Hf(OiPr)4 adsorbed on Si(100)-(2×1), with one Cl on each dimer atom, coverage 0.42 per nm², intact by r2SCAN+rVV10 → shortest nonbonded distance from adsorbate Hf to surface Cl 3.92 Å, largest change in Hf-O bond length on adsorption 0.022 Å